r²SCAN run on Sc4As3S (Cmmm) finished: electron occupation of the 3d subshell per scandium atom = 1.8, occupied Sc 3d band centre relative to EF = -3.23 eV, electron occupation of the 4s subshell per arsenic atom = 1.6, occupied As 4s band centre relative to EF = -11.36 eV, electron occupation of the 4p subshell per arsenic atom = 4.1, occupied As 4p band centre relative to EF = -3.23 eV
r²SCAN run on YFeNi2 (P6_3/mmc) finished: electron occupation of the 4d subshell per yttrium atom = 2.2, occupied Y 4d band centre relative to EF = -2.33 eV, electron occupation of the 3d subshell per iron atom = 6.6, occupied Fe 3d band centre relative to EF = -3.16 eV, electron occupation of the 3d subshell per nickel atom = 8.8, occupied Ni 3d band centre relative to EF = -2.15 eV